{"formula": "TiCo6Ge6(10-11) slab", "sg": "P6/mmm", "case": "11.4-Å-thick slab", "xc": "DFT-LDA", "remark": "doubtful: it includes the strain energy of another functional's geometry", "surface energy γ [J m-2]": 1.97}
{"formula": "wurtzite InSb(11-20) slab", "case": "6.9-Å-thick slab", "xc": "DFT (PBEsol)", "surface energy γ [J m-2]": 0.41}
{"formula": "HfMoN2(11-20) slab", "sg": "P-6m2", "case": "4.5-Å-thick slab", "xc": "DFT (PBE)", "remark": "doubtful: it includes the strain energy of another functional's geometry", "surface energy γ [J m-2]": 1.56}
{"formula": "BaPbSn2S4(0 1 0) slab", "sg": "C2/m", "case": "8.4-Å-thick slab", "xc": "PET-OMat-S (machine-learned potential)", "surface energy γ [J m-2]": 0.19}
{"formula": "Fe2CoNi(1 1 0) slab", "sg": "Pmmm", "case": "4.0-Å-thick slab", "xc": "r2SCAN meta-GGA", "remark": "doubtful: it includes the strain energy of another functional's geometry", "surface energy γ [J m-2]": 2.11}
{"formula": "MgCuAl2(0 0 1) slab", "sg": "Cmcm", "case": "7.1-Å-thick slab", "xc": "r2SCAN meta-GGA", "remark": "doubtful: it includes the strain energy of another functional's geometry", "surface energy γ [J m-2]": 1.58}
{"formula": "corundum V2O3(0001) slab", "sg": "R-3c", "case": "4.7-Å-thick slab", "xc": "DFT (PBEsol)", "surface energy γ [J m-2]": 1.89}
{"formula": "ordered Ba0.5Ca0.5F2(11-20) slab", "sg": "R-3m", "case": "10.3-Å-thick slab", "xc": "revPBE", "surface energy γ [J m-2]": 0.36}
{"formula": "ordered CdSe0.5Te0.5(11-20) slab", "sg": "P3m1", "case": "6.7-Å-thick slab", "xc": "PET-MAD-S 1.6 (machine-learned potential)", "surface energy γ [J m-2]": 0.29}
{"formula": "triclinic RuP4(0 0 1) slab", "case": "11.6-Å-thick slab", "xc": "r2SCAN meta-GGA", "surface energy γ [J m-2]": 1.54}
{"formula": "InGa2PAs2", "sg": "I-4m2", "case": "(100) surface, 4.0 Å film", "xc": "DFT (PBEsol)", "surface energy γ [J m-2]": 0.54}
{"formula": "A-type Gd2O3(0001) slab", "case": "17.5-Å-thick slab", "xc": "PET-OMat-S (machine-learned potential)", "surface energy γ [J m-2]": 0.70}
{"formula": "ordered Hf0.5Ti0.5B(1 0 0) slab", "sg": "Pmn21", "case": "6.2-Å-thick slab", "xc": "DFT (PBE)", "remark": "doubtful: it includes the strain energy of another functional's geometry", "surface energy γ [J m-2]": 2.91}
{"formula": "ZrN(10-10) slab", "sg": "P63/mmc", "case": "5.5-Å-thick slab", "xc": "CHGNet 0.3.0 (machine-learned potential)", "surface energy γ [J m-2]": 0.92}
{"formula": "BiP(11-20) slab", "sg": "R3m", "case": "12.2-Å-thick slab", "xc": "DFT (PBE)", "remark": "doubtful: it includes the strain energy of another functional's geometry", "surface energy γ [J m-2]": 0.39}
{"formula": "ordered Cd0.5Zn0.5O(11-20) slab", "sg": "P3m1", "case": "5.2-Å-thick slab", "xc": "MACE-MPA-0 (machine-learned potential)", "surface energy γ [J m-2]": 0.68}